compound & case & method & result \\
\hline
As + Os system (two neutral atoms in free space) & for the lowest state found, signed by the polarity of the osmium end & scalar-relativistic r2SCAN & permanent dipole moment (PDM) at R = 1.4 Å -0.68 D; permanent dipole moment (PDM) at R = 1.5 Å -0.31 D; permanent dipole moment (PDM) at R = 1.6 Å -0.06 D; permanent dipole moment (PDM) at R = 1.8 Å 0.20 D; permanent dipole moment (PDM) at R = 2 Å 0.35 D \\
Rb + Xe system (two neutral atoms in free space) & for the lowest state found, signed by the polarity of the xenon end & scalar-relativistic r2SCAN & permanent dipole moment (PDM) at R = 2.2 Å -0.18 D; permanent dipole moment (PDM) at R = 2.4 Å 0.73 D; permanent dipole moment (PDM) at R = 2.6 Å 1.49 D; permanent dipole moment (PDM) at R = 2.8 Å 1.99 D; permanent dipole moment (PDM) at R = 3 Å 2.25 D; permanent dipole moment (PDM) at R = 3.25 Å 2.30 D \\
gaseous IrF4 & name: iridium tetrafluoride & ωB97M-V without VV10//ωB97X-D3(BJ) & μ 0.00 D \\
gaseous IrH(acac)(OH) & acac: acetylacetonate & ωB97X-D3(BJ) & dipole moment μ 3.89 D \\
gaseous IrH(C2H4)2 & - & ωB97X-D3(BJ) & dipole moment μ 1.00 D \\
gaseous RuI4 & name: ruthenium tetraiodide & ωB97M-V without VV10//ωB97X-D3(BJ) & μ 0.00 D \\
gaseous WOBr4 & name: tetrabromooxotungsten & ωB97M-V without VV10//ωB97X-D3(BJ) & μ 0.58 D \\
gaseous PbS & name: lead monosulfide & ωB97M-V without VV10//ωB97X-D3(BJ) & μ 4.19 D \\
gaseous BCl2NHN(CH3)2 & - & ωB97X-D3(BJ) & dipole moment μ 3.67 D \\
gaseous Zn(NMe2)(OiPr) & - & PBE0-D3(BJ) & electric dipole moment 1.11 D; E$_{HOMO}$ -5.82 eV; calculated HOMO-LUMO energy gap 5.32 eV; E$_{ZPE}$ 469.4 kJ mol⁻¹; S°(298 K) 456 J/(mol K); harmonic wavenumber of the most intense infrared absorption 2956 cm^-1 \\
gaseous SiH(NH2) & name: amidohydridosilicon & ωB97M-V without VV10//ωB97X-D3(BJ) & μ 1.87 D \\
gaseous Sn(OMe) & name: methoxotin & ωB97M-V without VV10//ωB97X-D3(BJ) & μ 1.24 D \\